am-InGaZnO4, O atom (bonded to 1 In, 1 Ga and 1 Zn; 2.70 Å from the defect) at interstitial H (charge -1; as H on metal; nearest metals Zn at 1.6 Å, In at 1.9 Å, Zn at 2.6 Å, Ga at 3.0 Å and In at 3.3 Å) by HSE06 on r2SCAN geometries (remark: such values missed their lab check; a learned potential made the glass; usually not the lowest form at this charge) => quadrupole coupling C_Q of ¹⁷O 4.18 MHz